tetragonal WPt4Cu3 in I4/mmm, tetragonal by r2SCAN meta-GGA -> E_f -0.2 eV per atom
trigonal NiTcI6 in P-31m, trigonal by r²SCAN+U+rVV10 -> magnetic moment 0.0 μ_B/atom
trigonal CaNiIO6 in P312, trigonal by r2SCAN meta-GGA -> Nv at 300 K 1.8e+20 per cm³, energy offset ΔE to the next same-spin valence band 0.12 eV, energy distance to the opposite-spin VBM 0.77 eV
YPd4Pt in C2/m by r2SCAN meta-GGA -> Drude plasma frequency 4.43 eV, root-mean-square Fermi velocity 5.63 ×10⁵ m/s, product of resistivity and mean free path 15.3 ×10⁻¹⁶ Ω m², minimum plasma frequency 3.78 eV, maximum plasma frequency 4.89 eV, best-axis ρλ 13.0 ×10⁻¹⁶ Ω m²